Simulation summary

Task: estimate the rev-vdW-DF2 result for Rh2Si (1 0 2) (Pnma) (outer planes as cut: Rh/Si/Si2/Si at depths of 0.0/0.2/0.4/0.6 Å, axes: 5.5 × 3.9 × 7.4 Å) (remark: not checked against measurements).
Answer: work function 5.0 eV